Calculated properties

| crystal | space group | system | functional | remark | result |
|---|---|---|---|---|---|
| orthorhombic perovskite PbZrO3 | No. 55 | hafnium-for-lead substitution (HfPb), 4-fold oxygen-coordinated 4g site, mean bond distance 2.50 Å | DFT (r2SCAN) | the spin is unsure | unpaired-spin count for q = +2 0.0; unpaired-spin count for q = 0 0.0; unpaired-spin count for q = -1 1; on-site magnetic moment of Hf in the -1 charge state, integrated over the PAW sphere 0.02 μ_B |
| InAlP2 | P-4m2 | Mn on In's site | DFT (r2SCAN) | - | unpaired-spin count for q = +1 3; unpaired-spin count for q = 0 4; unpaired-spin count for q = -1 5; on-site magnetic moment of Mn in the +1 charge state, integrated over the PAW sphere 3.61 μ_B; on-site magnetic moment of Mn in the 0 charge state, integrated over the PAW sphere 3.87 μ_B; on-site magnetic moment of Mn in the -1 charge state, integrated over the PAW sphere 4.21 μ_B |
| ordered Ga0.125Al0.875N | No. 8 | strontium-for-aluminum substitution (SrAl), chemically ordered alloy, 2a site, 4 N neighbors, mean bond length 1.90 Å | DFT (r2SCAN) | - | unpaired-spin count for q = 0 1; unpaired-spin count for q = -1 0.0 |
| Aurivillius-phase SrBi2Ta2O9 | No. 36 | silver interstitial (Ag_i) | DFT (r2SCAN) | the spin is unsure; a lower state may be missing | unpaired-spin count for q = +3 0.0; unpaired-spin count for q = +2 1; unpaired-spin count for q = +1 0.0; on-site magnetic moment of Ag in the +2 charge state, integrated over the PAW sphere 0.34 μ_B |
| ordered Sc0.125Al0.875N | No. 8 | lithium interstitial (Li_i), ordered alloy | DFT (r2SCAN) | a lower state may be missing | unpaired-spin count for q = +1 0.0; unpaired-spin count for q = 0 1 |
| α-Al2O3 | - | carbon-for-oxygen substitution (CO) | DFT (r2SCAN) | the spin is unsure | unpaired-spin count for q = +6 0.0; unpaired-spin count for q = +5 1 |
| Ge4SeS3 | P-1 | interstitial B, an ordered alloy | r²SCAN+rVV10 | the spin is unsure; a lower state may be missing | unpaired-spin count for q = +3 0.0; unpaired-spin count for q = +2 1; unpaired-spin count for q = +1 0.0; unpaired-spin count for q = -1 0.0; unpaired-spin count for q = -2 1; unpaired-spin count for q = -3 0.0 |
| ordered PbZr0.5Ti0.5O3 | No. 160 | gold-for-titanium substitution (AuTi) | DFT (r2SCAN) | the spin is unsure | unpaired-spin count for q = +1 0.0; unpaired-spin count for q = 0 1; unpaired-spin count for q = -1 0.0; unpaired-spin count for q = -3 0.0; on-site magnetic moment of Au in the 0 charge state, integrated over the PAW sphere 0.40 μ_B |
| tetragonal perovskite PbTiO3 | - | iridium-for-lead substitution (IrPb) | DFT (r2SCAN) | the spin is unsure | unpaired-spin count for q = +3 0.0; unpaired-spin count for q = +2 3; unpaired-spin count for q = +1 2; unpaired-spin count for q = 0 1; unpaired-spin count for q = -1 0.0; on-site magnetic moment of Ir in the +2 charge state, integrated over the PAW sphere 1.84 μ_B |
| zinc-blende ZnS | F-43m | interstitial As | DFT (r2SCAN) | the spin is unsure; a lower state may be missing | unpaired-spin count for q = +2 1; unpaired-spin count for q = +1 0.0; unpaired-spin count for q = 0 1; unpaired-spin count for q = -1 0.0; on-site magnetic moment of As in the +2 charge state, integrated over the PAW sphere 0.26 μ_B |
| ordered Mg0.25Zn0.75Se | No. 215 | germanium-for-selenium substitution (GeSe), ordered alloy | DFT (r2SCAN) | the spin is unsure | unpaired-spin count for q = +1 1; unpaired-spin count for q = -1 1; unpaired-spin count for q = -2 0.0 |
| c-BN | - | silicon interstitial (Si_i) | DFT (r2SCAN) | the spin is unsure; a lower state may be missing; the guest may have taken a host atom's site | unpaired-spin count for q = +4 0.0; unpaired-spin count for q = +2 0.0; unpaired-spin count for q = +1 1; unpaired-spin count for q = 0 0.0; unpaired-spin count for q = -1 1; on-site magnetic moment of Si in the +1 charge state, integrated over the PAW sphere 0.06 μ_B |
| ordered Mg0.5Zn0.5Se | No. 115 | germanium-for-zinc substitution (GeZn), ordered alloy | r²SCAN+rVV10 | - | unpaired-spin count for q = +2 0.0; unpaired-spin count for q = +1 1; unpaired-spin count for q = 0 0.0; on-site magnetic moment of Ge in the +1 charge state, integrated over the PAW sphere 0.17 μ_B |
| rhombohedral LaAlO3 | - | boron-for-lanthanum substitution (BLa) | DFT (r2SCAN) | a lower state may be missing | unpaired-spin count for q = +1 1; unpaired-spin count for q = 0 0.0 |
| CdTe | - | phosphorus interstitial (P_i) | r²SCAN+rVV10 | the spin is unsure; a lower state may be missing | unpaired-spin count for q = +2 1; unpaired-spin count for q = +1 0.0; unpaired-spin count for q = 0 1; unpaired-spin count for q = -1 0.0; on-site magnetic moment of P in the +2 charge state, integrated over the PAW sphere 0.27 μ_B; on-site magnetic moment of P in the 0 charge state, integrated over the PAW sphere 0.15 μ_B |
| luzonite-type Ga0.75Al0.25As | - | calcium-for-gallium substitution (CaGa), ordered alloy | DFT (r2SCAN) | - | unpaired-spin count for q = 0 1; unpaired-spin count for q = -1 0.0; on-site magnetic moment of Ca in the 0 charge state, integrated over the PAW sphere 0.03 μ_B |
| ordered Mg0.5Zn0.5O | No. 26 | potassium-for-magnesium substitution (KMg), ordered alloy | DFT (r2SCAN) | - | unpaired-spin count for q = 0 1; unpaired-spin count for q = -1 0.0 |
| 2H-MoSe2 | No. 194 | chromium interstitial (Cr_i) | r²SCAN+rVV10 | a lower state may be missing | unpaired-spin count for q = +2 4; unpaired-spin count for q = +1 5; on-site magnetic moment of Cr in the +2 charge state, integrated over the PAW sphere 3.33 μ_B; on-site magnetic moment of Cr in the +1 charge state, integrated over the PAW sphere 3.64 μ_B |
| HfSiO4 | No. 141 | copper interstitial (Cu_i) | DFT (r2SCAN) | the spin is unsure; a lower state may be missing | unpaired-spin count for q = +3 0.0; unpaired-spin count for q = +2 1; unpaired-spin count for q = +1 0.0; unpaired-spin count for q = -1 0.0; on-site magnetic moment of Cu in the +2 charge state, integrated over the PAW sphere 0.61 μ_B |